First-principles data

wurtzite AlN with 8.33% Gd on the cation sublattice ((0001) film, biaxial strain ε = +1%, one Al44Gd4N48 quasirandom cell, no domain walls) was studied in GGA-PBEsol (remark: not checked against measurements), where its piezoelectric tensor component e33 equals 1.93 C/m², its piezoelectric tensor component e31 equals -0.63 C/m², its piezoelectric tensor component e15 equals -0.29 C/m² and its piezoelectric stress constant e31,f of a clamped thin film equals -1.38 C/m². Within GGA-PBEsol, wurtzite GaN doped with Sc (16.7% of all cation sites), with the dopants filling adjacent c-planes in sequence (Ga40Sc8N48 supercell, cell relaxed to zero stress, no domain walls) (remark: not checked against measurements) is found to have a piezoelectric tensor component e33 of 0.82 C/m², a piezoelectric tensor component e31 of -0.38 C/m², a piezoelectric tensor component e15 of -0.33 C/m² and a piezoelectric stress constant e31,f of a clamped thin film of -0.65 C/m². Within r²SCAN, the polar Pca2₁ phase of HfO2 with 3.12 cat.% In and 3.12 cat.% Nb (zero external stress, one Hf30InNbO64 SQS supercell, one domain, index 1 for the long axis and 3 for the polar axis, pointing along P relative to fluorite) (remark: not checked against measurements) is found to have a piezoelectric tensor component e33 of -1.30 C/m², a piezoelectric tensor component e31 of -2.05 C/m², a piezoelectric tensor component e32 of -1.51 C/m², a piezoelectric tensor component e15 of -0.32 C/m² and a piezoelectric tensor component e24 of 0.64 C/m². Ce-alloyed polar Pca2₁ Hf0.5Zr0.5O2 with Ce on 6.25% of cation sites ((111)-oriented film, ε = +1% (biaxial), one Hf15Zr15Ce2O64 special quasirandom structure, monodomain, x1 along the long cell axis, x3 along P referenced to fluorite) was studied in GGA-PBEsol (remark: not checked against measurements), where its piezoelectric tensor component e33 equals -1.38 C/m², its piezoelectric tensor component e31 equals -1.79 C/m², its piezoelectric tensor component e32 equals -1.61 C/m², its piezoelectric tensor component e15 equals -0.26 C/m² and its piezoelectric tensor component e24 equals 0.73 C/m². the polar Pca2₁ phase of ZrO2 with 6.25 cat.% In and 6.25 cat.% Nb (zero external stress, one Zr28In2Nb2O64 SQS supercell, one domain, index 1 for the long axis and 3 for the polar axis, pointing along P relative to fluorite) was studied in r²SCAN (remark: not checked against measurements), where its piezoelectric tensor component e33 equals -1.59 C/m², its piezoelectric tensor component e31 equals -2.47 C/m², its piezoelectric tensor component e32 equals -1.98 C/m², its piezoelectric tensor component e15 equals -0.36 C/m² and its piezoelectric tensor component e24 equals 0.75 C/m². wurtzite GaN with Ca on 16.7% of the cation sites and Si on 16.7% of the cation sites (stress-free, one quasi-random Ga32Ca8Si8N48 cell, single domain) was studied in r²SCAN+rVV10 (remark: not checked against measurements; functionals disagree widely), where its piezoelectric tensor component e33 equals 0.74 C/m². wurtzite GaN with Mg on 8.33% of the cation sites and Ta on 4.17% of the cation sites (stress-free, one quasi-random Ga42Mg4Ta2N48 cell, single domain) was studied in r²SCAN+rVV10 (remark: not checked against measurements), where its piezoelectric tensor component e33 equals 0.93 C/m², its piezoelectric tensor component e31 equals -0.43 C/m², its piezoelectric tensor component e15 equals -0.29 C/m² and its piezoelectric stress constant e31,f of a clamped thin film equals -0.70 C/m². Within DFT-LDA, the polar Pca2₁ phase of HfO2 with 3.12 cat.% Ca and 6.25 cat.% Nb (zero external stress, one Hf29Nb2CaO64 SQS supercell, one domain, index 1 for the long axis and 3 for the polar axis, pointing along P relative to fluorite) (remark: not checked against measurements) is found to have a piezoelectric tensor component e33 of -1.44 C/m², a piezoelectric tensor component e31 of -1.34 C/m², a piezoelectric tensor component e32 of -1.38 C/m², a piezoelectric tensor component e15 of -0.15 C/m² and a piezoelectric tensor component e24 of 0.75 C/m². polar orthorhombic (Pca21) HfO2 with In on 6.25% of the cation sites and compensating vacancies on 1.56% of the O sites ((001) film at 0% biaxial strain, one quasi-random Hf30In2O63 cell, single domain, axis 1 the long one and 3 along the polarization as counted from fluorite) was studied in r²SCAN+rVV10 (remark: not checked against measurements), where its piezoelectric tensor component e33 equals -1.19 C/m², its piezoelectric tensor component e31 equals -1.38 C/m², its piezoelectric tensor component e32 equals -1.23 C/m², its piezoelectric tensor component e15 equals -0.14 C/m² and its piezoelectric tensor component e24 equals 0.60 C/m². HfO2 (polar orthorhombic Pca2₁) doped with Ca on 3.12% of the cation sublattice and charge-balanced by vacancies on 1.56% of O sites ((111)-oriented film, ε = -1% (biaxial), one Hf31CaO63 special quasirandom structure, monodomain, x1 along the long cell axis, x3 along P referenced to fluorite) was studied in r²SCAN (remark: not checked against measurements), where its piezoelectric tensor component e33 equals -1.28 C/m², its piezoelectric tensor component e31 equals -1.37 C/m², its piezoelectric tensor component e32 equals -1.43 C/m², its piezoelectric tensor component e15 equals -0.20 C/m² and its piezoelectric tensor component e24 equals 0.59 C/m². Within GGA-PBEsol, wurtzite GaN with Si on 18.8% of the cation sites and compensating vacancies on 6.25% of the cation sites (stress-free, one quasi-random Ga36Si9N48 cell, single domain) (remark: not checked against measurements) is found to have a piezoelectric tensor component e33 of 0.80 C/m², a piezoelectric tensor component e31 of -0.43 C/m², a piezoelectric tensor component e15 of -0.29 C/m² and a piezoelectric stress constant e31,f of a clamped thin film of -0.63 C/m². Within r²SCAN+rVV10, polar orthorhombic (Pca21) ZrO2 with Ga on 6.25% of the cation sites and compensating vacancies on 1.56% of the O sites ((001) film at -1% biaxial strain, one quasi-random Zr30Ga2O63 cell, single domain, axis 1 the long one and 3 along the polarization as counted from fluorite) (remark: not checked against measurements) is found to have a piezoelectric tensor component e33 of -0.90 C/m², a piezoelectric tensor component e31 of -0.62 C/m², a piezoelectric tensor component e32 of -1.94 C/m², a piezoelectric tensor component e15 of -0.05 C/m² and a piezoelectric tensor component e24 of 1.03 C/m².